Computed values

Mo2CoB2 [Immm] / DFT-r2SCAN / shear modulus of elasticity: 211 GPa / Young's modulus of elasticity: 521 GPa
Sr2CuGa [Amm2] / DFT-r2SCAN / shear modulus of elasticity: 12 GPa / Young's modulus of elasticity: 33 GPa
TiTa2Mo [F-43m] / DFT-r2SCAN / shear modulus of elasticity: 45 GPa / Young's modulus of elasticity: 126 GPa
HfScSi₂ [Amm2] / DFT-r2SCAN / shear modulus of elasticity: 87 GPa / Young's modulus of elasticity: 213 GPa